First-principles data

Bi3La6As2Se in C2/m by r2SCAN+rVV10 → mean Bader charge (La) 1.59 e, mean Bader charge (Bi) -1.54 e, mean Bader charge (As) -1.75 e, mean Bader charge (Se) -1.42 e
CrPHS in R3m by r2SCAN+rVV10 → mean Bader charge (Cr) 1.05 e, mean Bader charge (P) 0.13 e, mean Bader charge (H) -0.48 e, mean Bader charge (S) -0.70 e
CeNi2 in Fd-3m by r2SCAN → mean Bader charge (Ce) 1.07 e, mean Bader charge (Ni) -0.53 e
Ag4CuSn3Se8 in C2/m by r2SCAN → mean Bader charge (Ag) 0.39 e, mean Bader charge (Cu) 0.56 e, mean Bader charge (Sn) 1.14 e, mean Bader charge (Se) -0.69 e
AgNa2CsCl4 in Cmcm by r2SCAN+rVV10 → mean Bader charge (Cs) 0.85 e, mean Bader charge (Na) 0.89 e, mean Bader charge (Ag) 0.51 e, mean Bader charge (Cl) -0.79 e
SnInHf4 in Cmmm by r2SCAN → mean Bader charge (Hf) 0.51 e, mean Bader charge (In) -0.70 e, mean Bader charge (Sn) -1.07 e
Pt2HoSi in Pnma by r2SCAN → mean Bader charge (Ho) 1.74 e, mean Bader charge (Pt) -1.21 e, mean Bader charge (Si) 0.69 e
In5Te6 in C2/m by r2SCAN+rVV10 → mean Bader charge (In) 0.76 e, mean Bader charge (Te) -0.64 e